Calculated properties

Compound & Symmetry & System & Theory & Remark & Result \\
\hline
w-aluminum nitride & - & Li on the Al site, net spin 2 μB at charge 0 and 1 μB at charge -1 & DD-r²SCAN & - & configuration coordinate displacement ΔQ for the 0/-1 transition 1.27 amu^½ Å; largest atomic displacement between the 0 and -1 charge states 0.14 Å \\
C interstitial near the Al2O3/4H-SiC(0001) interface & - & 3.1 Å into the amorphous Al2O3 from interface 1, the Si face, (0001), of 4H-SiC against Al2O3, bonded to 1 Al + 2 O at charge +2, bonded to 4 Al at charge -4 & HSE06 & one site in one model; its depth differs with its charge; this method missed its lab check; includes rebonding & configuration coordinate displacement ΔQ for the +2/0 transition 10.1 amu^½ Å \\
near-interface arsenic vacancy in the HfO2/Ga-terminated GaAs(001) stack & - & 7.6 Å into the GaAs from interface 1, the upper cation-terminated (001) face of GaAs against HfO2, at a site bonded to 4 Ga & HSE06 & one site in one model; this method missed its lab check; includes rebonding & configuration coordinate displacement ΔQ for the +1/-1 transition 13.7 amu^½ Å \\
zinc-blende gallium antimonide & - & Sb antisite on the Ga site, net spin 0 μB at charge +2 and 1 μB at charge +1 & DD-r²SCAN & - & configuration coordinate displacement ΔQ for the +2/+1 transition 2.01 amu^½ Å; largest atomic displacement between the +2 and +1 charge states 0.07 Å \\
ordered Hf0.5Zr0.5O2 & Pc & vacancy–Sc complex (V(O)–Sc(Hf)), on the O site with 2 Hf + 1 Zr neighbours at a mean 2.11 Å, net spin 1 μB at charge +2 and 0 μB at charge +1 & DD-r²SCAN & - & configuration coordinate displacement ΔQ for the +2/+1 transition 2.80 amu^½ Å; largest atomic displacement between the +2 and +1 charge states 0.18 Å \\
Al vacancy near the interface of Si3N4 on polar Al0.25Ga0.75N surfaces & - & 5.8 Å into the Al0.25Ga0.75N from interface 1, the metal face, (0001), of Al0.25Ga0.75N against Si3N4, at a site bonded to 4 N & HSE06 & one site in one model; the defect moves or rebonds away from this site; this method missed its lab check; includes rebonding & configuration coordinate displacement ΔQ for the +3/0 transition 11.0 amu^½ Å \\
wurtzite gallium nitride & - & H–Mn complex (H(i)–Mn(Ga)), net spin 4 μB at charge +1 and 5 μB at charge 0 & HSE06 & - & configuration coordinate displacement ΔQ for the +1/0 transition 1.74 amu^½ Å; largest atomic displacement between the +1 and 0 charge states 0.19 Å \\
zinc-blende indium phosphide & - & Mo on the In site, net spin 2 μB at charge +1 and 1 μB at charge 0 & DD-r²SCAN & - & configuration coordinate displacement ΔQ for the +1/0 transition 1.38 amu^½ Å; largest atomic displacement between the +1 and 0 charge states 0.04 Å \\
4H-silicon carbide & - & vacancy–N complex (V(C)–N(C)), on the hexagonal site of C and the quasi-cubic site of C, net spin 0 μB at charge +1 and 1 μB at charge 0, in a metastable form at charge 0 & HISS & - & configuration coordinate displacement ΔQ for the +1/0 transition 2.59 amu^½ Å; largest atomic displacement between the +1 and 0 charge states 0.32 Å \\
rutile germanium dioxide & - & Ge vacancy, net spin 1 μB at charge -3 and 0 μB at charge -4 & HSE06 & - & configuration coordinate displacement ΔQ for the -3/-4 transition 2.33 amu^½ Å; largest atomic displacement between the -3 and -4 charge states 0.17 Å \\
rock-salt magnesium oxide & - & Nb on the Mg site, net spin 0 μB at charge +3 and 1 μB at charge +2 & DD-r²SCAN & - & configuration coordinate displacement ΔQ for the +3/+2 transition 1.13 amu^½ Å; largest atomic displacement between the +3 and +2 charge states 0.11 Å \\
CaF2 & Fm-3m & Y on Ca's site, net spin 0 μB at charge +1 and 1 μB at charge 0 & HISS & one charge is never the lowest (negative U) & configuration coordinate displacement ΔQ for the +1/0 transition 2.63 amu^½ Å; largest atomic displacement between the +1 and 0 charge states 0.18 Å \\
bixbyite In2O3 & Ia-3 & Co on In's site, on the In site with 6 O neighbours at a mean 2.18 Å, net spin 3 μB at charge +1 and 4 μB at charge 0, in a metastable form at charge +1 & HSE06 & - & configuration coordinate displacement ΔQ for the +1/0 transition 2.58 amu^½ Å; largest atomic displacement between the +1 and 0 charge states 0.24 Å \\
α-quartz silica & P3_221 & Zr–S complex (Zr(Si)–S(O)), net spin 0 μB at charge +2 and 1 μB at charge +1, in a metastable form at charge +1 & HSE06 & it has rearranged away from the named sites & configuration coordinate displacement ΔQ for the +2/+1 transition 12.29 amu^½ Å; largest atomic displacement between the +2 and +1 charge states 1.10 Å \\
hexagonal lanthanum oxide & - & Sc on the La site, net spin 1 μB at charge +1 and 0 μB at charge 0 & DD-r²SCAN & - & configuration coordinate displacement ΔQ for the +1/0 transition 3.41 amu^½ Å; largest atomic displacement between the +1 and 0 charge states 0.14 Å \\
alpha-alumina & R-3c & vacancy–N complex (V(O)–N(O)), net spin 1 μB at charge 0 and 0 μB at charge -1 & HSE06 & - & configuration coordinate displacement ΔQ for the 0/-1 transition 2.03 amu^½ Å; largest atomic displacement between the 0 and -1 charge states 0.24 Å \\